DFT results

compound & theory & remark & result \\
\hline
a-La0.7Al0.3O1.5/InSb & DFT (r2SCAN) & a learned potential made the glass; this method failed its lab check & volumetric mass density of the gate dielectric 5.406 g/cm^3; high-frequency dielectric constant of the insulator 3.782 \\
a-Zr0.7Si0.3O1.45N0.36/GaN & DFT (r2SCAN) & a learned potential made the glass & volumetric mass density of the gate dielectric 4.481 g/cm^3; high-frequency dielectric constant of the insulator 4.314 \\
a-Al0.5Sn0.5O1.5N0.17/4H-SiC & DFT (r2SCAN) & a learned potential made the glass & volumetric mass density of the gate dielectric 4.796 g/cm^3 \\
a-Ta0.9Y0.1O2.4/GaN & DFT (r2SCAN) & a learned potential made the glass & volumetric mass density of the gate dielectric 6.739 g/cm^3; high-frequency dielectric constant of the insulator 3.886 \\